Sr2Cu5Al5 (Amm2); r2SCAN, from the Fermi surface; mean plasma frequency 3.28 eV
hexagonal Ti2Ni3Ge (P63/mmc, No. 194); r2SCAN, from the Fermi surface; mean plasma frequency 3.10 eV
tetragonal FeGa2Al6 (P4/nbm, No. 125); r2SCAN, from the Fermi surface; mean plasma frequency 3.43 eV
tetragonal Ta5Mo3 (P4/mmm, No. 123); r2SCAN, from the Fermi surface; mean plasma frequency 6.77 eV
tetragonal TiRh4CdIn2 (I4/mmm, No. 139); r2SCAN, from the Fermi surface; mean plasma frequency 3.33 eV
tetragonal CeCu4Al2 (I4/mmm, No. 139); r2SCAN, from the Fermi surface; mean plasma frequency 2.98 eV
Ni5Al3 (Cmmm); r2SCAN, from the Fermi surface; mean plasma frequency 4.08 eV
tetragonal Zr2Ir (I4/mcm, No. 140); r2SCAN, from the Fermi surface; mean plasma frequency 3.32 eV